Calculated properties

formula  symmetry  theory  remark  highest optical phonon frequency at Γ [cm-1]
Co2Mg2Sn  P4/mbm  DFT-PBEsol  without LO-TO splitting  279
Cu3LaO4  Pm-3n  MACE-MPA-0 (machine-learned potential)  without LO-TO splitting  489